Crystal	Space group	Case	Theory	Remark	Result
ZrReSi	P31m	hafnium-for-zirconium substitution (HfZr), 1 out of 9	DFT-PBE	-	density of states N(E) averaged over approximately EF ± 0.4 eV 0.271 states/eV per atom
RuWO5	Amm2	fluorine-for-oxygen substitution (FO) (next to 2 Ru and 1 W), 20% F substitution	DFT (LDA)	-	density of states N(E) averaged over approximately EF ± 0.4 eV 0.331 states/eV per atom
ordered Ta0.5Nb0.5	P4/nmm	hafnium-for-tantalum substitution (HfTa) (next to 4 Nb and 4 Ta), 25% Hf substitution	DFT-PBE	-	density of states N(E) averaged over approximately EF ± 0.4 eV 1.433 states/eV per atom
Ti4Mo4C5	Cm	magnesium-for-titanium substitution (MgTi) (site 2 of 3), 1 out of 8	DFT-PBE	-	density of states N(E) averaged over approximately EF ± 0.4 eV 0.535 states/eV per atom
silver aluminum telluride	R3m	-	DFT-PBE	-	density of states N(E) averaged over approximately EF ± 0.4 eV 0.192 states/eV per atom
Fe3Ag	Pm-3m	-	AM05	-	density of states N(E) averaged over approximately EF ± 0.4 eV 0.989 states/eV per atom; near-EF spin polarization -55.59 %; maximum site-projected spin moment 2.552 Bohr magnetons
TiN	Immm	neutral O interstitial, under +1% of biaxial strain in the (110) plane, 32-atom cell	DFT-PBEsol	-	density of states N(E) averaged over approximately EF ± 0.4 eV 0.416 states/eV per atom
TiNbSi4	Amm2	germanium-for-silicon substitution (GeSi) (site 4 of 4), 25% Ge substitution	DFT (r2SCAN)	-	density of states N(E) averaged over approximately EF ± 0.4 eV 0.396 states/eV per atom
Si4C3Sn	Cm	-	DFT-PBE	-	density of states N(E) averaged over approximately EF ± 0.4 eV 0.164 states/eV per atom
TaMo2C3	P-6m2	-	PBE+SOC	-	density of states N(E) averaged over approximately EF ± 0.4 eV 0.398 states/eV per atom
Au2In2SnSb	Pmm2	zinc-for-indium substitution (ZnIn) (site 1 of 4), 1 out of 8	LAK	-	density of states N(E) averaged over approximately EF ± 0.4 eV 0.315 states/eV per atom
copper gallium sulfide	Pmn21	germanium-for-gallium substitution (GeGa), 12.5% Ge substitution	DFT-PBE	doubtful	density of states N(E) averaged over approximately EF ± 0.4 eV 0.145 states/eV per atom
ordered W0.5Mo0.5N	P63/mmc	titanium-for-tungsten substitution (TiW), 1 out of 8	WC	-	density of states N(E) averaged over approximately EF ± 0.4 eV 0.328 states/eV per atom
Ir3Rh	I4/mmm	neutral Rh vacancy, 32-atom cell	DFT-PBEsol	-	density of states N(E) averaged over approximately EF ± 0.4 eV 1.028 states/eV per atom
Si2CGe	P3m1	boron-for-carbon substitution (BC) (site 1 of 2), 1 out of 8	LAK	doubtful	density of states N(E) averaged over approximately EF ± 0.4 eV 0.069 states/eV per atom
TaMoS3Te	P3m1	neutral Ta vacancy, 24-atom cell	r2SCAN+D3(BJ)-ATM+SOC	-	density of states N(E) averaged over approximately EF ± 0.4 eV 0.372 states/eV per atom
Mg3SbAsP4	P-43m	-	DFT-PBE	-	density of states N(E) averaged over approximately EF ± 0.4 eV 0.233 states/eV per atom
Zr3Ag3Sn2	P4mm	aluminum-for-tin substitution (AlSn) (next to 8 Ag and 4 Zr), 25% Al substitution	DFT (LDA)	-	density of states N(E) averaged over approximately EF ± 0.4 eV 0.493 states/eV per atom
Pt2LiAg3H4	C2	-	DFT (LDA)	-	density of states N(E) averaged over approximately EF ± 0.4 eV 0.139 states/eV per atom
AgNiAu2Sn2	Cmcm	-	LAK	-	density of states N(E) averaged over approximately EF ± 0.4 eV 0.482 states/eV per atom
La3ZnO4	P-43m	-	DFT (r2SCAN)	doubtful	density of states N(E) averaged over approximately EF ± 0.4 eV 0.497 states/eV per atom
V3CN2	P-3m1	-	DFT-PBE	-	density of states N(E) averaged over approximately EF ± 0.4 eV 0.733 states/eV per atom
CSi5	C2/m	phosphorus-for-carbon substitution (PC), 1 out of 6	DFT (LDA)	-	density of states N(E) averaged over approximately EF ± 0.4 eV 0.101 states/eV per atom
A15 Mo3Ga	-	-	AM05	-	density of states N(E) averaged over approximately EF ± 0.4 eV 0.452 states/eV per atom